According to rev-vdW-DF2, the reaction cyclo[CCCH2CH2CCH(O)CH2CH2]* → cyclo[CCCH2CH2CH(O)CCH2CH]* + H* on Ir(100) (remark: this method missed its lab check) has an Ea from the adsorbed reactant of 0.68 eV. According to rev-vdW-DF2, 6-layer WSe2 with the layer registry AbA/BcB/CaC/BcB/CaC/AbA (site order: bottom to top, uppercase = anion) (remark: not checked against measurements) has a valence band maximum with respect to the top-surface vacuum level of -5.151 eV and an energy of the conduction band bottom with the top-side vacuum level set to zero of -4.120 eV. At the DD-PBE0 on HSE06 geometries level, an interstitial hydrogen atom complexed with a substitutional boron impurity at the aluminum site (H_i–B_Al) in AlN (charge 0, spin 1/2, about Cs symmetry, nucleus: Al with 4 N at 1.87 to 1.90 Å, 4.78 Å from the atom with the most spin, mean of 2 alike) (remark: this charge is never the stable one) shows a ²⁷Al CQ of 2.12 MHz and a Voronoi spin population of the atom of 0.004 electrons. At the PBEsol on HSE06 geometries level, a silicon-on-carbon antisite (SiC) in 3C-CSi (space group F-43m) (3C polytype, charge +1, spin 1/2, about Cs symmetry, nucleus: Si with 4 Si at 2.16 to 2.24 Å, part of the defect and with the most spin) shows a Voronoi spin population of the atom of 0.192 electrons. According to LC-ωPBE-D3(BJ)/SMD//B3LYP-D4, attack by H2O2, with retention of its O–O bond, that ruptures the Y–O bond of an YCl2(H2O)-OY(OH)2(H2O) cluster representing Y2O3 in aqueous medium (3 additional explicit waters, etchant concentration 1 mol/L, via initial coordination of the entering group to the metal) (remark: this method missed its lab check; a structure keeps a stray imaginary mode; includes the metal's uptake of water; the metal may hold too few waters; forms with a further bridge, which can be much lower, were left out) has a Gibbs free energy of the first intermediate (bond intact, new non-water ligand on the metal) relative to the separated reactants at 25 °C of -106.9 kJ/mol. At the r2SCAN on HSE06 geometries level, substitutional indium complexed with substitutional gold (InSi–AuSi) in Si (charge 0, spin 1, about C3v symmetry, nucleus: Si with 4 Si at 2.34 to 2.36 Å, 3.93 Å from the atom with the most spin, mean of 6 alike) (remark: the ground state is unsure) shows a Voronoi spin population of the atom of 0.032 electrons. According to r2SCAN ΔSCF, a Zn atom (neighbours O at 1.92, 1.93 and 1.98 Å; H at 1.75 Å; nearest metal Ga at 2.96 Å; 1.75 Å from the defect) at an O vacancy holding two H (charge 0; as two H on metals; the missing O was bonded to 4 In; nearest metals In at 2.1 Å, In at 2.2 Å, In at 2.4 Å, In at 2.6 Å and In at 3.8 Å) in amorphous indium gallium zinc oxide with an atomic ratio of In:Ga:Zn = 3:1:1 (remark: not checked against measurements; a learned potential made the glass; the structure isn't a minimum in HSE06) has a Zn 2p core-level binding energy shift relative to the Zn average in the defect-free film of 0.09 eV. According to DFT-r2SCAN, an interstitial platinum atom (Pt_i) in alpha-CaF2 has a Bader charge of the Pt atom in charge state +1 of 0.60 e, a Bader charge of the Pt atom in charge state 0 of -0.03 e and a Bader charge of the Pt atom in charge state -2 of -1.25 e. According to DFT-r2SCAN, a substitutional sodium impurity at the magnesium site complexed with a substitutional fluorine impurity at the oxygen site (NaMg–FO) in MgO (net charge 0 e) (remark: such values missed their lab check) has a mean initial-state O 1s binding energy shift of 4 atoms at 2.5 Å from the defect centre, relative to the pristine crystal of -0.40 eV, an initial-state O 1s BE shift vs. pristine bulk (one atom, 3.3 Å from defect center) of -0.52 eV and a mean initial-state O 1s binding energy shift of 4 atoms at 3.7 Å from the defect centre, relative to the pristine crystal of 0.15 eV. At the HSE06 on r2SCAN geometries level, an In atom (neighbours O at 2.11, 2.11, 2.17 and 2.22 Å; H at 1.77 Å; nearest metal Zn at 3.18 Å; 1.77 Å from the defect) at an O vacancy holding one H (charge -1; as H on metal; the missing O was bonded to 3 In; nearest metals In at 1.9 Å, In at 2.0 Å, In at 3.4 Å, In at 3.5 Å and Zn at 3.5 Å) in amorphous In-Zn oxide (In:Zn = 5:1) (remark: such values missed their lab check, which had only other elements; a learned potential made the glass; it may ionize in a larger cell; metals trap two of the electrons, and in HSE06 such forms are almost never as stable as charge +1) shows a ¹¹⁵In quadrupolar coupling constant C_Q of -177 MHz and a η (EFG) of 0.67. According to RPBE//rev-vdW-DF2, WCl5* → WCl4* + Cl* on the Si-terminated tetragonal WSi2(112) surface with 3.2 N(CH3)2/nm² preadsorbed (1.24 nm² surface supercell) (remark: only an estimate, as no saddle converged) has a transition-state energy referenced to the vapour-phase reactant of 0.93 eV and a transition-state destabilization relative to the clean surface, both energies referenced to the gas (positive = less stable) of 2.28 eV. According to r2SCAN-D4//ωB97X-D3(BJ), the gas-phase dissociation MnCp(CO)(NH3) → MnCp(NH3) + CO (remark: not checked against measurements; a ground state's spin is unsure) has a bond cleavage energy at 0 K of 1.72 eV.